Compound & Symmetry & System & Functional & Remark & Result \\
\hline
an O vacancy with added H near the interface of amorphous La2O3 on amorphous SiO2 & - & 0.3 Å into the amorphous SiO2 from interface 1 & HSE06 & one site in one model; a metastable level; this method missed its lab check & thermodynamic transition level ε(+1/0) relative to the valence band maximum of amorphous La₂O₃ 4.45 eV \\
ordered In₀.₁₂₅Al₀.₈₇₅N & Cm, No. 8 & interstitial Mn atom (Mnᵢ), an ordered alloy & HSE06 & a lower state may be missing; this method missed its lab check on levels & emission bandwidth at 300 K for electron capture by a center of charge +3 0.66 eV \\
freestanding (111)-oriented ZrO₂ thin film 6 cation layers thick, cut from the ferroelectric orthorhombic Pca2_1 phase & - & polar axis c, with 1 × (OH⁻ added on the positive face and H⁺ added on the negative face), doped with 2 Al for Zr and 1 O vacancy per 46 Å² cell, dopants in the outermost cation layer at the polarization's positive face & r2SCAN+rVV10 & not checked against measurements; includes a lasting rearrangement of the host; sensitive to the arrangement of H & change in vacuum-level discontinuity on dopant incorporation (surface with positive polarization charge minus surface with negative polarization charge) 0.77 eV \\
product complex of the gas-phase ligand exchange Ti(N(CH3)2)4 + Al(CH3)2Cl → Ti(N(CH3)2)3Cl + Al(N(CH3)2)(CH3)2 & - & singlet & r2SCAN-D4//ωB97X-D3(BJ) & not checked against measurements & enthalpy change from the free reactants at 298 K -150.8 kJ mol⁻¹ \\
freestanding polar orthorhombic (Pmn2_1) HfO₂ (100) slab with 8 cation layers & - & indexed on a 3.4 × 5.1 × 3.8 Å cell, with 3 H2O taken up on each face per 39 Å² cell & PBEsol on r2SCAN+rVV10 geometries & the same calculation in r2SCAN+rVV10 missed its lab check & γ_surf (mean of both faces, relative to the crystal and free H2O at 0 K) -0.14 J m⁻²; reaction energy per H₂O taken up by the bare film (negative if exothermic) -1.600 eV \\
the reaction CH3OH* + F* → CH3O* + HF* on Pt(111) & - & - & r2SCAN+rVV10//rev-vdW-DF2 & the same calculation in rev-vdW-DF2 missed its lab check; a lower minimum lies just before the saddle & E_act vs. separately adsorbed reactants 0.05 eV \\
freestanding (001)-oriented ZrO₂ thin film 6 cation layers thick, cut from the ferroelectric orthorhombic Pca2_1 phase & - & polar axis c, 1×2 cell, with 2 × (OH⁻ added on the positive face and H⁺ added on the negative face), doped with 2 Sc for Zr and 1 O vacancy per 53 Å² cell, dopants in the outermost cation layer at the polarization's positive face & one-shot HSE06 on r2SCAN+rVV10 orbitals and geometries & the same calculation in r2SCAN+rVV10 missed its lab check; includes a lasting rearrangement of the host; the doped film is only metastable with the dopants in the middle; includes a lasting rearrangement of the host with the dopants in the middle; includes a rearrangement of a face with the dopants in the middle & segregation energy relative to the film midplane, with E_seg < 0 meaning segregation is favourable -0.100 eV per Sc \\
freestanding (010)-oriented Hf₀.₅Zr₀.₅O₂ thin film 6 cation layers thick, cut from the ferroelectric orthorhombic Pca2_1 phase & - & polar axis c, Hf and Zr in alternate planes, 2×1 cell, bare, doped with 2 Gd for Hf and 1 O vacancy per 53 Å² cell, dopants in the second cation layer & one-shot HSE06 on r2SCAN+rVV10 orbitals and geometries & not checked against measurements; includes a move of the O vacancy to the surface; the k-mesh can miss a band edge; 4f levels left out & ionization energy of the surface near the dopants 8.05 eV; far-side ionization potential (IP) 8.85 eV; dopant-side electron affinity 2.70 eV; EA (far face) 3.50 eV; computed band gap (counting any surface states) 5.35 eV \\
α-quartz SiO2 & P3221 & Sn on Si's site next to Zr on Si's site, in its lowest form at each charge & HSE06 & the pair may not be bound; not checked against measurements & (+1/0) thermodynamic transition level above the valence band edge 0.39 eV; pressure dependence of the (+1/0) level above E_V, d(E_T − E_V)/dP 150 meV/GPa; pressure coefficient of the depth of the (+1/0) charge transition level below the conduction band edge -45 meV/GPa \\
amorphous oxide of Ga and Zn in the atomic ratio 5:1 & - & Ga atom (with a share of the trapped electrons; neighbours O at 1.86, 1.94, 1.97 and 2.02 Å; nearest metal Ga at 2.60 Å; 1.61 Å from the defect) at an O vacancy (charge 0; the missing O was bonded to 3 Ga; nearest metals Ga at 1.4 Å, Ga at 1.6 Å, Ga at 2.0 Å, Ga at 2.8 Å and Zn at 3.1 Å) & LAK on r2SCAN geometries & such values missed their lab check; a learned potential made the glass & ⁷¹Ga NMR quadrupolar coupling parameter C_Q 11.0 MHz; quadrupolar asymmetry parameter η_Q 0.37 \\
the reaction NH3* → NH2* + H* on Ru(0001) precovered with 1.9 Me-amd per nm² & - & 1.59 nm² cell, Me-amd: N,N'-dimethylacetamidinate & harmonic transition-state theory on r2SCAN+rVV10//rev-vdW-DF2 & the same calculation in rev-vdW-DF2 missed its lab check on clean surfaces' barriers; any barrier to entering the layer is left out & log10 of the probability of reaction per impinging gas molecule at 300 °C, provided the layer does not block it -4.9 \\
a-InGaZnO (In:Ga:Zn = 10:1:1) & - & In atom (bonded to 6 O; 3.67 Å from the defect) at an O vacancy (charge +2; the missing O was bonded to 4 In; nearest metals In at 2.0 Å, In at 2.2 Å, In at 2.3 Å, In at 2.3 Å and Ga at 3.4 Å) & r2SCAN & such values missed their lab check, which had only other elements; a learned potential made the glass & C_Q(¹¹⁵In) 150 MHz; quadrupolar asymmetry parameter η_Q 0.57 \\